{"formula": "cobalt silicide CoSi", "sg": "P2_13, #198", "case": "iodine trapped by the cobalt vacancy, I next to 6 Co and 7 Si, one Si atom moved from its own site to a site of Co", "xc": "r²SCAN+rVV10 on rescaled r²SCAN geometries", "remark": "not checked against measurements; the small cell strains the interstitial, raising its energy", "binding energy of interstitial I to the vacancy (positive if they attract, without zero-point energy) [eV]": 3.68, "binding energy of interstitial I to the vacancy (positive if they attract, with zero-point energy from r2SCAN) [eV]": 3.68}
{"formula": "titanium nitride Ti2N", "sg": "P4_2/mnm, #136", "case": "iodine trapped by the nitrogen vacancy, I next to 8 Ti and 3 N, host Ti displaced off the lattice sites", "xc": "RPBE on rescaled r²SCAN geometries", "remark": "not checked against measurements; the lowest interstitial has a host atom off its site, which may take a high barrier to reach; in the undisturbed crystal it would dissolve less, bind to vacancies more strongly and perhaps move faster; the small cell strains the interstitial, raising its energy", "binding energy of interstitial I to the vacancy (positive if they attract, without zero-point energy) [eV]": 1.19, "binding energy of interstitial I to the vacancy (positive if they attract, with zero-point energy from r2SCAN) [eV]": 1.19}
{"formula": "Ru-Al compound RuAl", "sg": "Pm-3m, #221", "case": "iodine trapped by the aluminum vacancy, I next to 8 Ru and 6 Al", "xc": "RPBE on rescaled r²SCAN geometries", "remark": "not checked against measurements; the lowest interstitial has a host atom off its site, which may take a high barrier to reach; the small cell strains the interstitial, raising its energy; the lone vacancy reconstructs, with one Ru atom moved from its own site to a site of Al", "binding energy of interstitial I to the vacancy (positive if they attract, without zero-point energy) [eV]": 8.18, "binding energy of interstitial I to the vacancy (positive if they attract, with zero-point energy from r2SCAN) [eV]": 8.18}
{"formula": "iridium silicide IrSi", "sg": "Pnma, #62", "case": "iodine trapped by the silicon vacancy, I next to 6 Ir and 4 Si", "xc": "r²SCAN", "remark": "not checked against measurements; the lowest interstitial has a host atom off its site, which may take a high barrier to reach; the small cell strains the interstitial, raising its energy", "binding energy of interstitial I to the vacancy (positive if they attract, without zero-point energy) [eV]": 5.25, "binding energy of interstitial I to the vacancy (positive if they attract, with zero-point energy) [eV]": 5.25}
{"formula": "ruthenium silicide RuSi", "sg": "Pm-3m, #221", "case": "iodine trapped by the silicon vacancy, I next to 8 Ru and 6 Si", "xc": "r²SCAN+rVV10 on rescaled r²SCAN geometries", "remark": "not checked against measurements; the small cell strains the interstitial, raising its energy", "binding energy of interstitial I to the vacancy (positive if they attract, without zero-point energy) [eV]": 6.50, "binding energy of interstitial I to the vacancy (positive if they attract, with zero-point energy from r2SCAN) [eV]": 6.49}
{"formula": "Pt", "sg": "Fm-3m, #225", "case": "I at a vacancy trap site, I next to 12 Pt", "xc": "RPBE on rescaled r²SCAN geometries", "remark": "not checked against measurements; run without spin, though r2SCAN would give the crystal moments; the small cell strains the interstitial, raising its energy", "binding energy of interstitial I to the vacancy (positive if they attract, without zero-point energy) [eV]": 5.12, "binding energy of interstitial I to the vacancy (positive if they attract, with zero-point energy from r2SCAN) [eV]": 5.14}
{"formula": "titanium silicide TiSi", "sg": "Pnma, #62", "case": "iodine trapped by the silicon vacancy, I next to 7 Ti and 3 Si", "xc": "PBEsol on rescaled r²SCAN geometries", "remark": "not checked against measurements; the lowest interstitial has a host atom off its site, which may take a high barrier to reach; in the undisturbed crystal it would dissolve less, bind to vacancies much more strongly and perhaps move faster; the small cell strains the interstitial, raising its energy", "binding energy of interstitial I to the vacancy (positive if they attract, without zero-point energy) [eV]": 6.49, "binding energy of interstitial I to the vacancy (positive if they attract, with zero-point energy from r2SCAN) [eV]": 6.49}